Crystal, Space group, Functional, Enthalpy of formation [eV/atom]
Ba2In3Sn, Cm, r²SCAN, -0.64
MnZrCl6, R-3, r2SCAN+U+rVV10, -1.89
DySnF7, P21, r²SCAN, -3.53
Ba3Sc2O5Te, P4/mmm, r²SCAN, -3.21
RbKI2, R-3m, r2SCAN+rVV10, -1.70
GdPtSn, Pnma, r²SCAN, -1.12
RbMgBrCl2, P4/mmm, r2SCAN+rVV10, -2.14
LuAg4, I4/m, r²SCAN, -0.20
BaCa3Mg4, P4/mmm, r²SCAN, -0.05
Lu3NiGa5, P-62m, r²SCAN, -0.71
niobium diselenide, P63mc, r2SCAN+rVV10, -1.01
Ag2In8Ga3, Cmmm, r²SCAN, 0.03
La2CuIn, Fm-3m, r²SCAN, -0.32
LiHP2O6, C2/c, r²SCAN, -2.15
Sc2SeS, R-3m, r²SCAN, -1.98
La2PdCu, Amm2, r²SCAN, -0.49
Hf3AuN, Cmcm, r²SCAN, -1.12
C8H7NO3, Pc, r2SCAN+rVV10, -0.38
Ag3OsF8, P2, r2SCAN+rVV10, -1.56
Ti6Pt7Ga16, Fm-3m, r²SCAN, -0.59
Rb2NbTe2S, P-1, r2SCAN+rVV10, -1.10
Ta3Mo5, Im-3m, r²SCAN, -0.17
K3Cd2Cl7, I4/mmm, r2SCAN+rVV10, -1.85
RbBr6Cl, P1, r2SCAN+rVV10, -0.54
PdAg2Al6, Immm, r²SCAN, -0.23
Ca2NiPoO6, P21/c, r2SCAN+U, -2.01
Tl2PbThS4, P2/m, r2SCAN+rVV10, -1.19
Na2U2HfS6, C2/m, r²SCAN, -1.76
Hf2FeRh, P4/mmm, r²SCAN, -0.56
RbCeSe2, P63/mmc, r2SCAN+rVV10, -2.01
C9H11ClN6O2, P21, r2SCAN+rVV10, -0.14
Hf4Ru5Al, P4/mmm, r²SCAN, -0.85